Computed values

calcium ferrite-type NaScTiO4 was studied in r2SCAN, where its calculated density equals 3.88 g/cm^3, its signed distance to the hull of all other phases (positive above) equals 13 meV per atom and its cohesive energy of the solid equals 6.26 eV atom⁻¹.
Within r²SCANh, CuMg14BS16 (Cm) is found to have a total magnetic moment per atom of 0.0 μ_B/atom.
AgAlBr4 (I-4) was studied in r²SCAN+rVV10, where its bulk modulus B equals 13 GPa.
Sr2ZnGe2OSe6 (P-421m) was studied in r²SCAN+rVV10, where its shear elastic modulus equals 21 GPa and its Young's modulus (Y) equals 55 GPa.
SrCu3Al2 (Pnma) was studied in r2SCAN, where its total magnetic moment per atom equals 0.0 μ_B/atom.
Within HSE06, MgCd2BeS4 (Pmn21) is found to have an atomic volume of 22 A^3/atom.
Within HSEsol, Cs16Ag7Bi8GaBr48 (R-3) is found to have an atomic volume of 35 A^3/atom.
Within r2SCAN, LiMg5Ti12O30 (Amm2) (remark: the magnetic order is undecided) is found to have a maximum atomic magnetic moment μ_max of 0.20 Bohr magnetons, a Js of 0.02 T and an energy by which FM order is favored over the best competing order of 0.0 meV per magnetic atom.
Within r2SCAN, the (041) Pr2NiSn6 surface (Cmmm) (treated as non-magnetic) is found to have a surface energy γ of 0.8 J m-2.
Within r²SCAN+rVV10, Li3Al3SiTe4Se4 (P2) is found to have a calculated bandgap of 2.6 eV.
Ca4ZrN4 (C2/c) was studied in r²SCANh, where its total magnetic moment per atom equals 0.0 μ_B/atom.
Within HSE06, skutterudite Ge3Ir2S3 (carriers: holes) is found to have a smallest eigenvalue of the HSE06 hole effective mass tensor of 0.23 m0, a HSE06-calculated hole mass mh along the highest-mass direction of 0.24 m0, an assured valence-band density of states effective mass at the HSE06 level of 0.23 m0, a p-type Fermi surface complexity factor calculated with the HSE06 hybrid functional of 0.9, an assured hole Fermi surface complexity factor (HSE06) of 0.9 and a smallest HSE06 direct gap between the top two valence bands near the band edge of 0.98 eV.